DFT results

Q: What does PET-MAD-S 1.6 (machine-learned potential) give for the (100) surface plane of CaZnGa<sub>3</sub> in I4mm (d<sub>slab</sub> = 8.3 Å)?
A: The surface energy is 0.91 J/m2.

Q: What does PET-OMat-S+D3(BJ) (machine-learned potential) give for the (11-20) surface of NaLi2LaP2 in P-3m1 (4.3 Å film)?
A: The surface energy is 0.99 J/m2.

Q: What does HSE12 give for the (100) surface plane of YTiGe in I4/mmm (d<sub>slab</sub> = 6.0 Å) (remark: doubtful: it includes the strain energy of another functional's geometry)?
A: The surface energy is 1.73 J/m2.

Task: estimate the r2SCAN+D4 result for the (10-10) surface of In2S3 in R-3c (7.6 Å film).
Answer: surface energy 0.45 J/m2

Q: What does DFT (LDA) give for the (100) surface plane of CaGa<sub>4</sub> in I4/mmm (d<sub>slab</sub> = 10.8 Å) (remark: doubtful: it includes the strain energy of another functional's geometry)?
A: The surface energy is 0.85 J/m2.

Q: What does DFT (PBEsol) give for the (11-20) surface of CoNi3 in R-3m (3.7 Å film)?
A: The surface energy is 2.76 J/m2.

Task: estimate the MACE-MPA-0 (machine-learned potential) result for the (110) surface of TiNi4Al5 in P4/mmm (8.1 Å film).
Answer: surface energy 1.61 J/m2

Task: estimate the SCAN+rVV10 result for the (110) surface plane of MgHfIr<sub>2</sub> in P4/mmm (d<sub>slab</sub> = 6.8 Å) (remark: doubtful: it includes the strain energy of another functional's geometry).
Answer: surface energy 2.57 J/m2

Q: What does r2SCAN+rVV10+SOC give for the (10-10) surface of Sc2SbS in R-3m (9.9 Å film) (remark: doubtful: it includes the strain energy of another functional's geometry)?
A: The surface energy is 1.31 J/m2.

Q: What does r2SCAN+D4 give for the (100) surface plane of Sr<sub>2</sub>CuGaO<sub>3</sub>S in P4/nmm (d<sub>slab</sub> = 3.8 Å) (remark: doubtful: it includes the strain energy of another functional's geometry)?
A: The surface energy is 1.03 J/m2.

Task: estimate the PET-OMat-S (machine-learned potential) result for the (100) surface plane of Au<sub>2</sub>Zn<sub>2</sub>In in I4/mmm (d<sub>slab</sub> = 9.2 Å).
Answer: surface energy 0.65 J/m2

Q: What does DFT (PBEsol) give for the (100) surface plane of Nb<sub>3</sub>WMo<sub>2</sub> in Cmmm (d<sub>slab</sub> = 9.0 Å) (remark: doubtful: the cells may differ in a second way, such as a distortion that only some of them made, so their differences needn't come from the stated change)?
A: The surface energy is 2.86 J/m2.

Task: estimate the DFT (PBEsol) result for the (110) surface plane of ZrCoNiZn in F-43m (d<sub>slab</sub> = 8.5 Å).
Answer: surface energy 1.86 J/m2

Q: What does hybrid DFT (HSE06) give for the (10-10) surface of LaAg3Zn2 in P63/mmc (7.9 Å film) (remark: doubtful: it includes the strain energy of another functional's geometry)?
A: The surface energy is 0.95 J/m2.

Task: estimate the DFT (PBEsol) result for the (101) surface plane of AuAlS<sub>2</sub> in P4<sub>2</sub>/m (d<sub>slab</sub> = 4.2 Å).
Answer: surface energy 0.41 J/m2

Task: estimate the optPBE-vdW result for the (10-11) surface plane of Pt<sub>4</sub>Ag in R-3m (d<sub>slab</sub> = 9.5 Å) (remark: doubtful: it includes the strain energy of another functional's geometry).
Answer: surface energy 1.72 J/m2

Q: What does MACE-MPA-0 (machine-learned potential) give for the (100) surface plane of CoGa<sub>2</sub> in I4/mmm (d<sub>slab</sub> = 4.0 Å)?
A: The surface energy is 1.07 J/m2.

Q: What does PET-MAD-S 1.6 (machine-learned potential) give for the (11-20) surface plane of HfTi<sub>3</sub>As<sub>2</sub>P<sub>2</sub> in P3m1 (d<sub>slab</sub> = 7.1 Å)?
A: The surface energy is 1.75 J/m2.

Q: What does DFT (PBEsol) give for the (10-10) surface plane of Bi<sub>2</sub>AsSe in R-3m (d<sub>slab</sub> = 10.6 Å)?
A: The surface energy is 0.37 J/m2.

Q: What does DFT (r2SCAN) give for the (001) surface plane of AgCu in P4/nmm (d<sub>slab</sub> = 14.0 Å)?
A: The surface energy is 1.02 J/m2.

Q: What does hybrid DFT (HSE06) give for the (001) surface plane of Co<sub>5</sub>Ga<sub>6</sub> in Immm (d<sub>slab</sub> = 6.0 Å) (remark: doubtful: it includes the strain energy of another functional's geometry)?
A: The surface energy is 1.70 J/m2.

Q: What does LAK give for the (110) surface plane of zinc-blende ZnTe (d<sub>slab</sub> = 4.3 Å) (remark: doubtful: it includes the strain energy of another functional's geometry)?
A: The surface energy is 0.25 J/m2.
In the lab, it shows a surface energy of 0.56 J/m² ((110) face, fracture energy, fracture experiments).

Task: estimate the hybrid DFT (HSE06) result for the (0001) surface plane of C40 NbGe<sub>2</sub> (d<sub>slab</sub> = 6.8 Å) (remark: doubtful: it includes the strain energy of another functional's geometry).
Answer: surface energy 2.09 J/m2

Task: estimate the DFT (PBEsol) result for the (010) surface plane of BaCuCrTe<sub>3</sub> in P2<sub>1</sub>/m (d<sub>slab</sub> = 10.5 Å).
Answer: surface energy 0.58 J/m2

Q: What does hybrid DFT (HSE06) give for the (10-10) surface plane of 2H-CuAlO<sub>2</sub> in P6<sub>3</sub>/mmc (d<sub>slab</sub> = 4.9 Å)?
A: The surface energy is 0.88 J/m2.

Task: estimate the HSE12 result for the (10-10) surface of Sc3Pt2Ga3 in P-62m (6.1 Å film) (remark: doubtful: it includes the strain energy of another functional's geometry).
Answer: surface energy 1.71 J/m2

Q: What does DFT (PBEsol) give for the (100) surface plane of Y<sub>3</sub>Ir in Pnma (d<sub>slab</sub> = 10.7 Å)?
A: The surface energy is 1.36 J/m2.

Task: estimate the r2SCAN+SOC result for the (100) surface plane of Pd<sub>5</sub>Sn in C2/m (d<sub>slab</sub> = 8.3 Å) (remark: doubtful: it includes the strain energy of another functional's geometry).
Answer: surface energy 1.61 J/m2

Q: What does hybrid DFT (HSE06) give for the (110) surface plane of CsAuSe<sub>3</sub> in C2/c (d<sub>slab</sub> = 11.0 Å)?
A: The surface energy is 0.09 J/m2.

Task: estimate the CHGNet 0.3.0 (machine-learned potential) result for the (101) surface plane of MnFe<sub>2</sub>F<sub>8</sub> in I-42m (d<sub>slab</sub> = 8.7 Å) (remark: not the ground state).
Answer: surface energy 0.42 J/m2

Q: What does PET-OMat-S (machine-learned potential) give for the (100) surface of MnBiS2Br in C2/m (12.5 Å film) (remark: not the ground state)?
A: The surface energy is 0.30 J/m2.

Task: estimate the PET-OMat-S (machine-learned potential) result for the (001) surface plane of CoVO<sub>4</sub> in C2/m (d<sub>slab</sub> = 11.8 Å).
Answer: surface energy 0.47 J/m2